Simulation summary

Q: What does vdW-DF-cx give for O<sub>Cl</sub> (next to 1 Mg and 2 Mn) in a sheet of Mg<sub>2</sub>MnCl<sub>6</sub> (1 out of 18)?
A: The net spin moment of the cell is 14 μB and the largest spin moment on one atom is 4.496 μB.

Task: estimate the GGA-PBEsol result for Zn<sub>V</sub> in orthorhombic MgVO<sub>3</sub> in No. 63 (dopant: Zn, 12.5%).
Answer: net spin moment of the cell 5 μB and largest spin moment on one atom 0.671 μB

Task: estimate the GGA-PBEsol result for triclinic NaAl<sub>11</sub>N<sub>12</sub> in No. 1 (intermediate pair).
Answer: net spin moment of the cell 4 μB and largest spin moment on one atom 0.332 μB

Task: estimate the HSE result for S<sub>Ni</sub> (site 1 of 2) in rhombohedral CaNi<sub>4</sub>O<sub>8</sub> in No. 166 (1 out of 8).
Answer: net spin moment of the cell 5.979 μB and largest spin moment on one atom 1.733 μB

Q: What does r²SCAN give for Fe<sub>Ga</sub> (site 5 of 5) in monoclinic In<sub>2</sub>Ga<sub>5</sub>As<sub>5</sub>Sb<sub>2</sub> in No. 8 (1 out of 15) (remark: doubtful: the moment doesn't fit the electron count, so bands are partly filled on this k-mesh)?
A: The net spin moment of the cell is 4 μB and the largest spin moment on one atom is 3.313 μB.

Task: estimate the HSE result for neutral Vac<sub>Na</sub> in trigonal Cs<sub>2</sub>NaMnH<sub>6</sub> in No. 164 (simulation box of 60 atoms).
Answer: net spin moment of the cell 13 μB

Task: estimate the GGA-PBEsol result for Cd<sub>Cu</sub> (site 2 of 2) in orthorhombic Rb<sub>2</sub>Cu<sub>2</sub>TiTe<sub>4</sub> in No. 21 (1 out of 8) (remark: doubtful: the moment doesn't fit the electron count, so bands are partly filled on this k-mesh).
Answer: net spin moment of the cell 0.568 μB and largest spin moment on one atom 0.193 μB

Task: estimate the r2SCAN+rVV10 result for Co<sub>Be</sub> in orthorhombic beryllium silicon nitride (1 out of 8).
Answer: net spin moment of the cell 3 μB and largest spin moment on one atom 2.336 μB

Q: What does MS-PBEl give for neutral Vac<sub>Pd</sub> in a sheet of PdSeO<sub>3</sub> (palladium selenite) (simulation box of 40 atoms)?
A: The net spin moment of the cell is 2 μB and the largest spin moment on one atom is 0.341 μB.

Q: What does r²SCAN give for Sn<sub>Mg</sub> in cubic Mg<sub>2</sub>C (dimagnesium carbide) in No. 225 (1 out of 32) (remark: doubtful: the moment doesn't fit the electron count, so bands are partly filled on this k-mesh)?
A: The net spin moment of the cell is 0.963 μB and the largest spin moment on one atom is 0.010 μB.

Q: What does r²SCAN give for neutral Vac<sub>Zn</sub> (site 1 of 2) in tetragonal MgCdZn<sub>2</sub>O<sub>4</sub> in No. 82 (simulation box of 32 atoms)?
A: The net spin moment of the cell is 2 μB and the largest spin moment on one atom is 0.428 μB.

Q: What does r²SCAN give for Cu<sub>Zn</sub> in rhombohedral Cd<sub>4</sub>ZnO<sub>5</sub> in No. 160 (1 out of 4)?
A: The net spin moment of the cell is 1.031 μB and the largest spin moment on one atom is 0.651 μB.

Q: What does r²SCAN give for a neutral Hg vacancy in Cd3HgSe4 in Pm (32-atom cell) (remark: doubtful: the moment doesn't fit the electron count, so bands are partly filled on this k-mesh)?
A: The net spin moment of the cell is 1.25 μB and the largest spin moment on one atom is 0.177 μB.

Q: What does r2SCAN+rVV10 give for P<sub>Se</sub> (site 2 of 6) in monoclinic In<sub>3</sub>AlSe<sub>6</sub> in No. 8 (1 out of 18)?
A: The net spin moment of the cell is 1 μB and the largest spin moment on one atom is 0.523 μB.

Task: estimate the BEEF-vdW result for P<sub>O</sub> (next to 1 Ti) in monoclinic K<sub>2</sub>Ti<sub>2</sub>O<sub>5</sub> (potassium dititanate) in No. 12 (1 out of 20).
Answer: net spin moment of the cell 1.001 μB and largest spin moment on one atom 0.353 μB

Task: estimate the GAM result for Cd<sub>Cu</sub> in tetragonal Sc<sub>4</sub>AgCu in No. 123 (1 out of 4) (remark: doubtful).
Answer: net spin moment of the cell 0.013 μB

Q: What does GGA-PBEsol give for Ti<sub>Nb</sub> in monoclinic SrAlNbO<sub>5</sub> in No. 15 (1 out of 4)?
A: The net spin moment of the cell is 0.990 μB and the largest spin moment on one atom is 0.141 μB.

Q: What does r2SCAN+D3(BJ) give for Sb substituting for Te in Zn4Se3Te in Pmm2 (1 in 4) (remark: doubtful: the moment doesn't fit the electron count, so bands are partly filled on this k-mesh)?
A: The net spin moment of the cell is 0.778 μB and the largest spin moment on one atom is 0.173 μB.

Task: estimate the GGA-PBEsol result for neutral Vac<sub>O</sub> (site 2 of 4) in orthorhombic La<sub>3</sub>CuO<sub>6</sub> in No. 36 (simulation box of 40 atoms).
Answer: net spin moment of the cell 6 μB and largest spin moment on one atom 0.785 μB

Task: estimate the GGA-PBEsol result for neutral Ge<sub>Te</sub> in monoclinic Ba<sub>4</sub>GeTeI<sub>2</sub> in No. 10 (simulation box of 32 atoms) (remark: doubtful: the moment doesn't fit the electron count, so bands are partly filled on this k-mesh).
Answer: net spin moment of the cell 1.675 μB and largest spin moment on one atom 0.280 μB

Q: What does HSE give for Ge<sub>As</sub> (next to 1 Al and 3 Ga) in trigonal GaAl<sub>2</sub>As<sub>3</sub> in No. 156 (1 out of 12) (remark: doubtful)?
A: The net spin moment of the cell is 0.000 μB and the largest spin moment on one atom is 0.000 μB.

Task: estimate the mBEEF result for Sb<sub>Cd</sub> (site 2 of 2) in trigonal Cd<sub>2</sub>HgZn<sub>3</sub>Se<sub>6</sub> in No. 156 (dopant: Sb, 25%) (remark: doubtful).
Answer: net spin moment of the cell 0.494 μB and largest spin moment on one atom 0.102 μB

Task: estimate the rVV10 result for Bi<sub>Si</sub> in orthorhombic CuSiO<sub>3</sub> (copper metasilicate) in No. 51 (1 out of 6) (remark: not the ground state; doubtful: two programs disagree under rVV10).
Answer: net spin moment of the cell 5 μB

Task: estimate the r²SCAN result for P substituting for O (site 9 of 9) in Ba2V3O9 in P21 (1 in 18).
Answer: net spin moment of the cell 1 μB and largest spin moment on one atom 0.755 μB